Crystal & Space group & Theory & Width of the hyperbolic frequency range [eV] & Interband ε$_{2}$ averaged over 800–2500 nm \\
\hline
Ag$_{5}$SrGe$_{2}$ & Immm, orthorhombic & r²SCAN & 0.00 & 25 \\
Zn$_{8}$PdNi$_{2}$ & C2/m, monoclinic & r²SCAN & 0.00 & 34 \\
Bi$_{3}$Pd$_{7}$ & C2/m, monoclinic & r²SCAN & 0.00 & 51 \\
ordered IrSn$_{0.5}$Si$_{0.5}$ & Pmmn, orthorhombic & r²SCAN & 0.00 & 17 \\
Ga$_{2}$Pt$_{4}$Ca$_{3}$ & C2/m, monoclinic & r²SCAN & 0.00 & 34 \\
In$_{4}$AgPt$_{2}$ & R$\bar{3}$m, rhombohedral & r²SCAN & 0.00 & 41 \\
Ba2PtZn & Amm2 & r²SCAN & 0.00 & 25 \\
Rh$_{5}$MgY$_{4}$ & P4/mmm, tetragonal & r²SCAN & 0.00 & 35 \\
La2PtCu5 & Cmcm & r²SCAN & 0.00 & 44 \\
LaAlSi & I41md & r²SCAN & 0.00 & 38 \\
Rh$_{5}$Sr$_{2}$As$_{4}$ & Fmmm, orthorhombic & r²SCAN & 0.00 & 33 \\
Er₂NiAs₂ & No. 194 & r²SCAN & 0.14 & 14 \\
CrSbSe$_{2}$ & R$\bar{3}$m, rhombohedral & r²SCAN & 0.68 & 6.0 \\
Ni$_{2}$Co$_{3}$ & R$\bar{3}$m, rhombohedral & r²SCAN & 0.00 & 40 \\
PaRhTlS$_{3}$ & Cmcm, orthorhombic & r²SCAN & 0.19 & 7.0 \\
In$_{6}$IrMg$_{12}$ & R$\bar{3}$, rhombohedral & r²SCAN & 0.00 & 84 \\
Zn$_{9}$Ag$_{2}$La & R$\bar{3}$m, rhombohedral & r²SCAN & 0.00 & 47 \\
Sn$_{4}$Au$_{3}$NiLa$_{2}$ & P$\bar{4}$m2, tetragonal & r²SCAN & 0.00 & 28 \\
Sc4Ni2Sn5 & P2/m & r²SCAN & 0.00 & 41 \\
Pd$_{3}$RhCa$_{2}$Sb$_{4}$ & P$\bar{4}$m2, tetragonal & r²SCAN & 0.00 & 36 \\
Zn$_{2}$Au$_{4}$Ca$_{3}$ & C2/m, monoclinic & r²SCAN & 0.00 & 29 \\
AlIr$_{5}$Sc$_{4}$ & P4/mmm, tetragonal & r²SCAN & 0.00 & 56 \\
Al$_{4}$Ni$_{3}$Mn & P4/mmm, tetragonal & r²SCAN & 0.00 & 28 \\
AuNiLa & P2$_{1}$/c, monoclinic & r²SCAN & 0.00 & 35 \\
Ga$_{4}$In$_{2}$Ba & Immm, orthorhombic & r²SCAN & 0.00 & 32 \\
Pt$_{3}$Mg$_{2}$Ge & P6$_{3}$/mmc, hexagonal & r²SCAN & 0.00 & 34 \\
SrHg2In2 & I4/mmm & r²SCAN & 0.00 & 23 \\
AlRu$_{3}$Sc$_{2}$ & Cmmm, orthorhombic & r²SCAN & 0.00 & 29 \\
Nb$_{4}$C$_{2}$BiS & P$\bar{6}$m2, hexagonal & r²SCAN & 0.00 & 51 \\
In$_{3}$Ca$_{5}$ & P$\bar{6}$2m, hexagonal & r²SCAN & 0.00 & 36 \\
GaNbZr$_{2}$ & P4/mmm, tetragonal & r²SCAN & 0.00 & 42 \\
Ta3Nb8 & C2/m & r²SCAN & 0.00 & 13 \\